Calculated properties

When titanium(IV) oxide(B) ([010] axis strained uniaxially by +1.2%) is calculated with SevenNet-0 (machine-learned potential), the strain energy Es is 1.078 meV per atom and the uniaxial stress σ (positive in tension) is 2.373 GPa. When AlGaN2 in No. 26 ([010] axis strained uniaxially by -2%) is calculated with CHGNet 0.3.0 (machine-learned potential), the strain energy Es is 2.628 meV per atom and the uniaxial stress σ (positive in tension) is -3.774 GPa. When GeNiSi in No. 216 ((001) in-plane biaxial strain of +1%) is calculated with PET-MAD-S 1.6 (machine-learned potential), the strain energy Es is 1.709 meV per atom and the avg. in-plane stress (+ = tension) is 1.948 GPa. When Ir2GaSb in P-6m2 (+3% shear strain between [11-20] and [1-100]) is calculated with PET-MAD-S 1.6 (machine-learned potential), the strain energy Es is 0.892 meV per atom and the τ_shear is 0.580 GPa.